Calculated properties

Calculations on triclinic C3H5NTe2 [P-1] with r2SCAN+D3(BJ) yield a m_e* of 1.14 m0. Calculations on tetragonal SnPb4Se3Te2 [I4mm] with hybrid DFT (HSE06) yield a lattice parameter along the a axis of 4.453 Å, a c of 31.52 Å, a D_calc of 7.649 g cm⁻³, a mean nearest-neighbour distance of 3.010 Å, a shortest Pb–neighbor distance in the first coordination shell of 2.960 Å and a longest Pb–neighbour distance in the first coordination sphere of 3.489 Å. Calculations on monoclinic VCrCa2O6 [C2/m] with DFT (r2SCAN) yield a mean distance between the vanadium site and the 6 closest atoms of 1.874 Å. With DFT-PBEsol, we obtain for tetragonal Ga8CoLa2 [P4/mmm] (uniaxial strain ∥ [100]: -1%) a near-Fermi-level density of states (DOS, window half-width ≈ 0.4 eV) of 0.404 states/eV per atom, a strain-induced change in total energy of 0.879 meV/atom and a uniaxial stress (tension positive) of -1.483 GPa. Calculations on tetragonal NpBr4 [I4_1/amd] (+1.5% isotropic strain within the (100) plane) with CHGNet 0.3.0 (machine-learned potential) yield a V/N of 34.3 A^3/atom. With hybrid DFT (HSE06), we obtain for monoclinic Cd5ZnSe3Te3 [Pm] a calculated energy gap of 1.00 eV. Calculations on tetragonal Ga2Ir2La [I4/mmm] with hybrid DFT (HSE06) yield a lowest zone-center optical phonon frequency (negative if imaginary) of 92.87 1/cm. Calculations on InCu2Sb [P4/mmm] with PET-OMAD-S (machine-learned potential) yield a V/N of 19.0 A^3/atom. Calculations on TlScF6 [R-3] with DFT-PBEsol yield an elastic constant C33 of 43.27 GPa, an elastic constant C44 of 28.16 GPa, a Poisson's ratio from the Hill-averaged bulk and shear moduli of -0.135, a longitudinal acoustic velocity (polycrystalline average) of 2.402 km/s, a polycrystalline transverse sound velocity of 1.797 km/s and a Θ_D (elastic) of 228.2 K. With hybrid DFT (HSE06), we obtain for trigonal Ta3NaK2O9 [P-3m1] (-2.4% isotropic strain within the (0001) plane) a lattice parameter along the a axis of 5.484 Å, a c of 7.023 Å, a D_calc of 7.153 g cm⁻³, a mean nearest-neighbour distance of 2.123 Å, a shortest Ta–neighbor distance in the first coordination shell of 1.966 Å and a longest Ta–neighbour distance in the first coordination sphere of 1.970 Å. Calculations on tetragonal Ga8N7Sb [I-42m] with DFT (r2SCAN) yield a near-Fermi-level density of states (DOS, window half-width ≈ 0.4 eV) of 0.086 states/eV per atom. Calculations on orthorhombic Al4Se4TeS [Pmm2] (-3% isotropic strain within the (100) plane) with evGW@r2SCAN yield a calculated direct gap E_g,dir of 3.832 eV. With DFT (r2SCAN), we obtain for orthorhombic Mg3STe2 [Imm2] a Θ_D (elastic) of 235.9 K. Calculations on CsRb2I3Br6 [C2/m] with hybrid DFT (HSE06) yield a ΔE_f of -1.08 eV atom⁻¹. With DFT-PBEsol, we obtain for tetragonal Cd2SnFe3 [P4/mmm] a lowest zone-center optical phonon frequency (negative if imaginary) of 89.52 1/cm. With DFT-PBEsol, we obtain for MnRu5Co6 [Cmmm] (on the lattice of MnFe5Co6) a near-Fermi-level density of states (DOS, window half-width ≈ 0.4 eV) of 1.333 states/eV per atom, a spin polarization around the Fermi energy of 1.77 % and a largest atomic spin magnetic moment of 0.888 μ_B. With vdW-DF3-opt2, we obtain for tetragonal MoTaN [P4/nmm] (uniaxial strain ∥ [001]: +1%) a near-Fermi-level density of states (DOS, window half-width ≈ 0.2 eV) of 0.266 states/eV per atom. Calculations on HgZnSi2O6 [P3m1] with B3LYP yield an optical absorption threshold at 10 per micron of 3.882 eV, a reflectance at 589 nm of 12.70 %, an index of refraction at 589 nm of 2.080, an extinction coefficient κ (λ = 589 nm) of 0.210, an index of refraction at 193 nm of 2.092 and an extinction coefficient κ (λ = 193 nm) of 0.591. Calculations on triclinic C10H8Br2Cl2N2Pt [P-1] (under 1 GPa pressure) with rVV10 yield a lowest zone-center optical phonon frequency (negative if imaginary) of 44.57 1/cm. With DFT-PBEsol, we obtain for trigonal RhC6N6H3 [P-31m] (+2.4% biaxial strain parallel to (0001), zero out-of-plane strain) a hole effective mass (harmonic mean over directions) of 3.316 m0, a strain-induced change in total energy of 4.605 meV/atom and a mean in-plane stress (negative in compression) of 2.489 GPa. Calculations on triclinic C6H28N6S6Si2 [P-1] with DFT (r2SCAN) yield a Θ_D (elastic) of 339.1 K. With DFT (r2SCAN), we obtain for Pt [Fm-3m] (-3.6% uniaxial strain along [001], other dimensions held) a near-Fermi-level density of states (DOS, window half-width ≈ 0.2 eV) of 1.656 states/eV per atom, a mean Fermi speed of 4.509 10⁵ m/s, a strain-induced change in total energy of 20.87 meV/atom and a uniaxial stress (tension positive) of -13.13 GPa. Calculations on ε-Co3N (+1.6% isotropic strain within the (10-10) plane) with EV93 yield a near-Fermi-level density of states (DOS, window half-width ≈ 0.2 eV) of 1.155 states/eV per atom, a spin polarization around the Fermi energy of -56.48 % and a largest atomic spin magnetic moment of 1.063 μ_B. With DFT-PBEsol, we obtain for ZnYGaSe2Te2 [C2] a lowest zone-center optical phonon frequency (negative if imaginary) of 40.17 1/cm. Calculations on trigonal Hg2CdMgSe4 [P3m1] (P3m1 configuration, 10% heteroatomic pairs) with PET-OMat-S (machine-learned potential) yield a ΔE_f of -0.56 eV atom⁻¹. With DD-r2SCANH, we obtain for monoclinic C4H10Se [P2_1] (under 2 GPa pressure) a calculated direct gap E_g,dir of 5.995 eV. With HSE06+D3(BJ), we obtain for rhombohedral NbS2H [R3m] a bulk modulus B of 74 GPa. Calculations on monoclinic PtWS2Se2 [Cm] with BEEF-vdW (remark: doubtful: it includes the strain energy of another functional's geometry) yield a ΔE_f of -0.26 eV atom⁻¹. With HSE06+D3, we obtain for monoclinic C6H18SSi2 [C2/c] (under 4 GPa pressure) (remark: doubtful) a hole effective mass (harmonic mean over directions) of 3.198 m0. With M06-SX, we obtain for tetragonal NbZrSi2Sb2 [P4mm] (same cell size and shape as ZrNbSi2As2) a near-Fermi-level density of states (DOS, window half-width ≈ 0.2 eV) of 0.153 states/eV per atom. Calculations on a two-dimensional (2D) nanosheet of Re2S2SeTe with DFT (r2SCAN) yield a near-Fermi-level density of states (DOS, window half-width ≈ 0.2 eV) of 0.320 states/eV per atom. With DFT (r2SCAN), we obtain for cubic Ta2LaNaO6 [Fm-3m] a near-Fermi-level density of states (DOS, window half-width ≈ 0.2 eV) of 0.286 states/eV per atom.